DFT results

Compound	Space group	Functional	Result
rhombohedral Gd-Ir-Pt compound Gd₂IrPt₃	R3̄m	r2SCAN	rigidity modulus 78 GPa; Young's modulus 204 GPa
Cs2HfSe3	Cmcm	PBE	calculated bandgap energy 1.61 eV